Computed values

HSE06 run on α-GaN, Ga-vacancy-assisted migration of Ga-site Y, path: the lowest for long-range travel within one plane, charge -3 (remark: not checked against measurements) finished: E_mig = 2.52 eV
r2SCAN run on a-InGaZnO4, H atom (neighbours Zn at 1.72 Å (which has 3 O), Zn at 1.72 Å (4 O); nearest O at 2.55 and 2.61 Å) at an O vacancy holding two H (charge 0; as two H on metals; the missing O was bonded to 1 Ga and 3 Zn; nearest metals Zn at 1.7 Å, Zn at 1.9 Å, Zn at 2.5 Å, Ga at 3.1 Å and In at 3.4 Å) (remark: such values missed their lab check, which had only other elements; a learned potential made the glass; the sign means little, as η is near 1) finished: ²H quadrupole coupling constant C_Q = -0.032 MHz, asymmetry ηQ of the quadrupole coupling tensor = 0.99
ωB97M-V/SMD//B3LYP-D4 run on the aqueous cleavage of the Si-O bond of SiH2(OSiH3)-OSiH3 (a cluster model of hydrogen silsesquioxane) by water, 3 further explicit waters, in pure water, associative path (remark: this method missed its lab check; the vibrations don't confirm a saddle) finished: TS1 electronic energy relative to the free reactants (Si-O bond forms) = 2.0 kJ mol⁻¹
r2SCAN+rVV10 run on orthorhombic Pca2_1 HfO2:Ce with Ce on 6.25% of cation sites and the dopants put into adjacent cation planes in turn, the planes normal to the polar phase's c axis, stress-free, Hf30Ce2O64 cell, uniform polarization reversal with the polar and spacer layers swapping roles (remark: another path to the same state is lower) finished: VTS per cation = 35.67 Å3, calculated bandgap energy (at the transition state) = 2.51 eV
r2SCAN ΔSCF on r2SCAN+rVV10 geometries run on pristine AlN(10-10), C atom (bonded to O, and to Al of the surface) of intact adsorbed CO, coverage 1.08 per nm² (remark: its lab check passed, but had no case like this; less sure, as electrons probably drifted into a level that the hole pulls down) finished: carbon 1s ionisation energy referred to the adsorbate-free surface's vacuum level after calibration against a single measured line = 292.88 eV
r2SCAN+rVV10 run on PH3/Ru(0001), clean surface, coverage 0.99 per nm², intact (remark: at best metastable, as a reacted form is lower in r2SCAN+rVV10) finished: substrate deformation energy E_def,sub = 0.08 eV, adsorbate distortion energy = 0.04 eV, interaction term of the adsorption energy, with adsorbate and surface in their deformed geometries = -1.97 eV, nonlocal dispersion contribution to the adsorption energy = -0.25 eV, change in zero-point energy upon adsorption = 0.09 eV, top harmonic vibrational wavenumber of the adsorbate = 2391 1/cm
RPBE run on Al at the Σ3 (112)[1-10] symmetric tilt grain boundary in fcc Ir, 1.38 solute atoms per nm² (remark: the same calculation in r2SCAN missed its lab check) finished: segregation energy at the most stable site, relative to the most stable site in bulk Ir (negative = bound) = -0.08 eV
rev-vdW-DF2 run on elementary step cyclo[CH(SiCl)CHCHCHCH]_ads → Cp_ads + SiCl_ads at the silicon-terminated TaSi2(10-12) surface (remark: this method missed its lab check) finished: activation energy (Ea) relative to the adsorbed reactant state = 0.70 eV
r2SCAN molecular dynamics run on bare Pt(111), one impact of a neutral 6.8 eV Xe atom, incident at 45° from the normal, on a line that passes 1.09 Å from Pt at the top and 1.00 Å from Pt at the top, slab at 0 K, depths below the host's highest atom, negative above it (remark: one trajectory, not a mean) finished: total kinetic energy of the slab atoms after 1.3 fs = 0.00 eV, total kinetic energy of the slab atoms after 24 fs = 0.00 eV, total kinetic energy of the slab atoms after 44.4 fs = 0.00 eV, total kinetic energy of the slab atoms after 64.9 fs = 0.00 eV, total kinetic energy of the slab atoms after 85.7 fs = 0.01 eV, total kinetic energy of the slab atoms after 107.9 fs = 0.17 eV
r2SCAN run on TaN (P-6m2), substrate-free layer, 1.78 nm thick, parallel to the (10-10) plane, 14 atomic layers, unlike faces with the top one Ta-terminated, 300 K, current along [1-210] (remark: not checked against measurements) finished: Sharvin conductance per unit width = 9.54 G₀/nm, ballistic conductance normalised to cross-sectional area = 0.415 ×10¹⁵ S/m², ballistic conductance per area normalized to the bulk value = 11.6, σ/σ_bulk in the constant relaxation time approximation with τ = τ_bulk = 11.6
ωB97M-V//ωB97X-D3(BJ) run on reaction WF4(OH)(g) + e⁻ → WF3(OH)⁺(g) + F(g) + 2e⁻ (remark: not checked against measurements) finished: thermochemical threshold at 0 K = 13.14 eV
rev-vdW-DF2 run on splitting of cyclo[C(CH2CH3)CH2CH2CH2CH] into cyclo[C(CH2CH3)CH2CH2CHCH] and atomic hydrogen on silicon-terminated IrSi(011) (all species adsorbed, axes b < a < c) (remark: this method missed its lab check) finished: activation energy (Ea) relative to the adsorbed reactant state = 0.72 eV, ETS relative to the gas-phase reactant = -0.52 eV
PBEsol run on polar orthorhombic (Pca21) HfO2 with Si on 6.25% of the cation sites, (111) film at -2% biaxial strain, one quasi-random Hf30Si2O64 cell, uniform polarization reversal with the polar and spacer layers swapping roles (remark: not checked against measurements) finished: ΔE between final and initial polarization states, E_final − E_initial, with dopants kept on their original sites = 0.0 meV per formula unit, spontaneous polarisation along c, taken as half the switched charge = 44.7 μC/cm2
transition-state theory on ωB97M-V//r2SCAN+rVV10 run on amorphous SiO2 with 4.1 OH per nm², bis(cyclopentadienyl)dimethylhafnium adsorbed on a full inhibitor layer of bis(dimethylamino)dimethylsilane (bound by SiMe2(NMe2)2 + H* → SiC4H12N* + C2H7N; 2.1 per nm²), less one molecule per cell,, 1.45 nm² cell (remark: not checked against measurements; one patch of a glass that a learned potential made; the reference layer relaxed to a lower form; the slab has a lower form; with estimated vibrations) finished: Arrhenius activation energy of molecular desorption at 250 °C = 0.84 eV, log10 k_des (k_des in s⁻¹) for desorption of the intact molecule at 150 °C = 7.7, log10 k_des (k_des in s⁻¹) for desorption of the intact molecule at 250 °C = 9.7, log10 k_des (k_des in s⁻¹) for desorption of the intact molecule at 350 °C = 11.0
ωB97M-V/SMD//B3LYP-D4 run on aqueous reaction H9FN6Si4 (SMILES F[Si]12N[SiH]3N[SiH](N[SiH](N3)N1)N2) + H3PO4 → H12FN6O4PSi4 (SMILES N[SiH]1N[SiH]2N[SiH](N1)N[Si](F)(OP(=O)(O)O)N2), undissociated molecules at 1 mol/L in pure water, no explicit solvent (remark: checked against only a few measurements) finished: change in Gibbs energy on reaction at 25 °C = -135.8 kJ mol⁻¹, Eel(products) − Eel(reactants) = -191.3 kJ mol⁻¹
transition-state theory on rev-vdW-DF2 on r2SCAN+rVV10 geometries run on trigonally bonded (sp²) a-BN, one N2 molecule (remark: not checked against measurements; the glass is a bond-switching model; for the intact gas, which may also react with the glass; may be too low, as a cell with no path isn't counted; uncertain by an order of magnitude or more; a real film may be far more permeable) finished: log10 of the permeability coefficient in mol/(m·s·Pa) at infinite dilution and 25 °C, median over 3 simulation cells = -44.4, log10 of the permeability coefficient in mol/(m·s·Pa) at infinite dilution and 200 °C, median over 3 simulation cells = -33.7, log10 of the permeability coefficient in mol/(m·s·Pa) at infinite dilution and 400 °C, median over 3 simulation cells = -28.2
ωB97M-V//r2SCAN+rVV10 run on a-Al2O3 with a surface OH coverage of 7.2 per nm², reaction O-H* + InCp → O-In* + CpH (InCp = (cyclopentadienyl)indium), 1.11 nm² cell (remark: not checked against measurements; one patch of a glass that a learned potential made; the slab has a lower form) finished: final-state energy with products adsorbed, relative to reactants at infinite separation = -0.93 eV, reaction energy from the separated reactants to the separated products = -0.41 eV, energy required to desorb the gaseous product = 0.52 eV
r2SCAN run on gallium zinc oxide (amorphous, 5 Ga per 1 Zn), 13 O atoms (those within 4 Å of the defect) at an O vacancy (charge +2; the missing O was bonded to 2 Ga and 1 Zn; nearest metals Ga at 2.0 Å, Zn at 2.4 Å, Ga at 2.9 Å, Ga at 3.0 Å and Ga at 3.1 Å) (remark: not checked against measurements; a learned potential made the glass; includes a lasting rearrangement of the glass; without the cell's charged background, about 0.2 eV higher per unit of positive charge) finished: average initial-state O 1s BE shift vs. the same atoms in the defect-free cell = 0.19 eV
r2SCAN+rVV10 run on pristine RuAl(110), Hf atom (bonded to 3 N and C, and to Ru and Al of the surface) of intact adsorbed HfCp(NMe2)3, coverage 1.00 per nm² (remark: partly dissociated, with a bond stretched by over 18%; at best metastable, as a reacted form is lower) finished: min. Hf-N bond distance = 2.09 Å, length of the longest hafnium–nitrogen bond = 2.15 Å, bond length d(Hf-C) = 2.28 Å, r(Hf_ads–Ru_surf) = 2.86 Å, r(Hf_ads–Al_surf) = 2.94 Å, height h above the top non-H atom of the adsorbate-free slab = 2.6 Å
RPBE on r2SCAN geometries run on NiAl (Pm-3m), point defect In_{Ni} (remark: not checked against measurements) finished: solution energy of In relative to bulk In and bulk Ni = 3.14 eV
CCSD(T)//ωB97X-D3(BJ) run on the gas-phase dissociation HfCpF → HfF + Cp (remark: not checked against measurements) finished: bond dissociation energy at 0 K = 4.22 eV
transition-state theory with Eckart tunneling on ωB97M-V//ωB97X-D3(BJ) run on the gas-phase protolysis Ni(CH2CHCH2)2 + HCOOH → Ni(CH2CHCH2)(HCOO) + CH3CHCH2 (remark: this method missed its lab check on rates) finished: base-10 logarithm of the limiting high-pressure rate constant k∞ in cm³ molecule⁻¹ s⁻¹ at 100 °C = -19.8, base-10 logarithm of the limiting high-pressure rate constant k∞ in cm³ molecule⁻¹ s⁻¹ at 200 °C = -18.8, base-10 logarithm of the limiting high-pressure rate constant k∞ in cm³ molecule⁻¹ s⁻¹ at 300 °C = -18.0, base-10 logarithm of the limiting high-pressure rate constant k∞ in cm³ molecule⁻¹ s⁻¹ at 400 °C = -17.5
r2SCAN+rVV10 run on Wulff shape of α-PbO2-type (Pbcn) TiO2, bare, built from the faces (001), (100), (110) (remark: not checked against measurements) finished: area share of the (110) faces = 66 %, area share of the (001) faces = 31 %, area share of the (100) faces = 3 %
DD-r2SCAN run on monoclinic HfO2 (P21/c), F_{O}-N_{O} associate, in its lowest form at each charge (remark: the pair may not be bound; not checked against measurements) finished: charge-state +3 relaxation volume, Fermi level pinned to the valence band edge = 2.8 Å3, relaxation volume at charge +3, Fermi level at the bottom of the conduction band = 6.5 Å3
detailed balance with unit sticking on r2SCAN+rVV10//rev-vdW-DF2 run on SiH4 on the Si/Ti-terminated (0001) surface of Ti5Si3 (remark: the same calculation in rev-vdW-DF2 missed its lab check on binding energies; run without spin, with rev-vdW-DF2's change with spin added; the program warned about an electronic state) finished: log10 k_des(200 °C) in s⁻¹ = -10.7, log10 k_des(300 °C) in s⁻¹ = -6.0, log10 k_des(400 °C) in s⁻¹ = -2.7
r2SCAN run on MgZn2-type ZrRu2, r2SCAN structure finished: ballistic conductance per unit area across the (0001) plane = 0.563 ×10¹⁵ S/m², ballistic conductance per unit area across the (10-10) plane = 0.452 ×10¹⁵ S/m², ballistic conductance per unit area across the (11-20) plane = 0.458 ×10¹⁵ S/m², ballistic conductance per unit area across the (10-11) plane = 0.503 ×10¹⁵ S/m²
r2SCAN run on monoclinic ZrO2 (P21/c), Sb on Zr's site, charge +1 finished: distance between Sb and its 6th closest O neighbour = 2.09 Å, bond-stretching force constant k between Sb and its 6th closest O atom = 3.1 eV/Å², distance between Sb and its 7th closest O neighbour = 2.59 Å, bond-stretching force constant k between Sb and its 7th closest O atom = -3.8 eV/Å²
rev-vdW-DF2//r2SCAN+rVV10 run on hydroxylated MgO(111), with 13.1 bridging OH per nm², after replacing 9.8 OH per nm² by Cl, reaction OH(surface) + HCl(g) → Cl(surface) + H2O(g), 0.92 nm² cell (remark: not checked against measurements; a rebuilt layer, which a real surface needn't reach; this coverage is unstable against its neighbours, or a lower structure was missed) finished: average reaction energy from zero to this coverage = 0.34 eV, ΔEr averaged over the coverage interval starting at 6.6 nm⁻² and ending at this coverage = 0.65 eV
r2SCAN run on wurtzite AlN alloyed with Sc at 25% of the cation sites, (0001) film at +2% biaxial strain, one quasi-random Al36Sc12N48 cell, uniform polarization reversal through the layered hexagonal structure finished: spontaneous polarisation along c, taken as half the switched charge = 104.8 μC/cm2
r2SCAN run on N_O in amorphous In-Ga-Zn-O (In:Ga:Zn = 5:1:3), mean over sites (remark: a learned potential made the glass; not checked against measurements, and a related check on crystals missed; the sites that gave a value needn't be typical) finished: O-vacancy filling reaction energy vs. ½N2 (q_empty = 0, q_filled = -1, EF at CBM, favorable below zero) = 0.74 eV, O-vacancy filling reaction energy vs. ½N2 (q_empty = +2, q_filled = -1, EF at CBM, favorable below zero) = 1.67 eV
rev-vdW-DF2//r2SCAN+rVV10 run on clean Si(001)-2×1, with its top two layers of Ge, reaction SiH2Cl2(g) → SiHCl2* + H* (dissociative adsorption) at the two atoms of one dimer (bare Ge and bare Ge), 2.36 nm² cell (remark: r2SCAN+rVV10 missed its lab check on barriers) finished: activation energy from the adsorbed state = 0.73 eV, apparent activation energy (TS relative to the separated reactants) = 0.31 eV, reverse barrier = 1.65 eV, energetic span δE, max(Ej − Ei) with state j after state i = 0.73 eV
rev-vdW-DF2//r2SCAN+rVV10 run on W (110), bare, reaction Hf(MeCp)2Me(OMe) → C14H19HfO* + H* (by C-H scission; Hf(MeCp)2Me(OMe) = methoxo(methyl)bis(methylcyclopentadienyl)hafnium) at a full inhibitor layer of pyridine (bound by pyridine → C5H4N* + ½ H2; 4.7 per nm²), 1.48 nm² cell (remark: not checked against measurements; the inhibitors move aside, over an unknown barrier) finished: apparent barrier (transition state vs. separated reactants) = 2.16 eV, activation barrier from the adsorbed state = 2.76 eV, inhibitor-induced shift in transition-state energy (inhibited minus uninhibited surface, each at its best site) = 4.56 eV